crystal; symmetry; case; method; remark; result
V_O near the GeO₂/Ge(001) interface; -; 2.1 Å into the amorphous GeO2 from interface 1, total charge 0, reaction: Ge-Ge + H2 → Ge-H + H-Ge; r²SCAN; "one path at one site in one model; may include a change elsewhere in the stack; only H's modes are counted; not checked against measurements"; "forward-barrier shift from zero-point motion with hydrogen -0.019 eV; ZPE(TS) − ZPE(initial state), D isotope -0.014 eV; ΔZPE of the reverse barrier with hydrogen -0.097 eV; change in reverse barrier height due to zero-point energy, D case -0.068 eV; ZPE correction to the reaction energy (H) 0.077 eV; ZPE correction to ΔE_rxn with D in place of H 0.055 eV"
Si2ON2; Cmc21; S on N's site; G0W0@r2SCAN + r2SCAN relaxation energies; "the host's gap may be too narrow; the carriers probably lie mostly on the host's atoms; not converged with the cell's size; not checked against measurements"; (+1/-1) charge transition level above the VBM 5.22 eV
Al₂O₃/Al₀.₂₅Ga₀.₇₅N(0001); -; "O atom (bonded to 3 Al at 1.78 to 1.93 Å; 3.0 Å from the defect's centre; 5.3 Å into the amorphous Al2O3 from the interface at the Ga face (0001) of Al0.25Ga0.75N) at an O vacancy (charge +1; spin moment 1 μB; 4.8 Å into the amorphous Al2O3 from the interface at the Ga face (0001) of Al0.25Ga0.75N) in a stack"; PBEsol ΔSCF on HSE06 geometries; "atoms' shifts narrowly missed their lab check; one small model of the interface; the glass has partly ordered; atoms move off their sites"; "initial-state O 1s binding energy shift relative to the same atom in the defect-free structure 0.32 eV; final-state term of ΔE_B(O 1s) relative to the same atom in the defect-free model -0.12 eV"
sapphire (Al₂O₃); -; fluorine replacing oxygen complexed with an oxygen monovacancy (F_{O}–V_{O}), charge 0, spin 1/2, about C1 symmetry, nucleus: Al with 5 O at 1.88 to 2.01 Å, 2.71 Å from the atom with the most spin; PBEsol on HSE06 geometries; the isotropic part lacks core polarization; "²⁷Al isotropic hyperfine coupling constant 459 MHz; axial part b of the aluminum-27 hyperfine interaction (A∥ = A_iso + 2b) 16.3 MHz"